{"formula": "AuAgPdSn", "sg": "Ama2, #40", "xc": "PET-OMAD-S (machine-learned potential)", "lowest zone-center optical phonon frequency (negative if imaginary) [cm⁻¹]": 33.41}
{"formula": "NiCu6Zn", "sg": "P4/mmm, #123", "xc": "SevenNet-0 (machine-learned potential)", "lowest zone-center optical phonon frequency (negative if imaginary) [cm⁻¹]": 83.54}
{"formula": "BaCdAsF", "sg": "P4/nmm, #129", "xc": "PBEsol", "lowest zone-center optical phonon frequency (negative if imaginary) [cm⁻¹]": 58.50}
{"formula": "Ta3Cr3C2N4", "sg": "P3m1, #156", "xc": "MACE-MPA-0 (machine-learned potential)", "lowest zone-center optical phonon frequency (negative if imaginary) [cm⁻¹]": -92.04}
{"formula": "BeHg3S2Se2", "sg": "R3m", "xc": "r2SCAN", "lowest zone-center optical phonon frequency (negative if imaginary) [cm⁻¹]": 12.86}
{"formula": "Ca2CrSbO6", "sg": "C2/m, #12", "xc": "MACE-MPA-0+D3(BJ) (machine-learned potential)", "lowest zone-center optical phonon frequency (negative if imaginary) [cm⁻¹]": 91.57}
{"formula": "In4AlP4Sb", "sg": "Imm2", "xc": "MACE-MPA-0 (machine-learned potential)", "lowest zone-center optical phonon frequency (negative if imaginary) [cm⁻¹]": 43.62}
{"formula": "Fe2CoB2", "sg": "P4/mbm, #127", "xc": "LDA", "remark": "doubtful: it relaxed to a cell whose proportions differ from the given one's by over 8%", "lowest zone-center optical phonon frequency (negative if imaginary) [cm⁻¹]": 183.2}
{"formula": "tetragonal YOF", "case": "lattice fixed to that of PuOF", "xc": "PET-OMat-S (machine-learned potential)", "lowest zone-center optical phonon frequency (negative if imaginary) [cm⁻¹]": -36.95}
{"formula": "LiZrRhGe", "sg": "F-43m, #216", "xc": "r2SCAN", "lowest zone-center optical phonon frequency (negative if imaginary) [cm⁻¹]": 173.2}
{"formula": "ScPd2Ga7", "sg": "I4/mmm", "xc": "SevenNet-0 (machine-learned potential)", "lowest zone-center optical phonon frequency (negative if imaginary) [cm⁻¹]": 43.01}
{"formula": "BaGeF", "sg": "R-3m", "xc": "PET-MAD-S 1.6 (machine-learned potential)", "lowest zone-center optical phonon frequency (negative if imaginary) [cm⁻¹]": 79.30}